Computed values

With ωB97M-V with measured sublimation enthalpies and rev-vdW-DF2's formation energy of the solid, we obtain for the reaction 2 Ni(iPr-amd)2(g) + 1/2 Si2Cl6(g) + 15/2 H2(g) → Ni2Si(s) + 4 CH3CH(CH3)NCHCH3(g) + 4 CH3CHCH2(g) + 3 HCl(g) + 4 NH3(g) (iPr-amd: N,N'-diisopropylacetamidinate) (remark: this method missed its lab check) a ΔH_r at 298 K of -0.33 eV.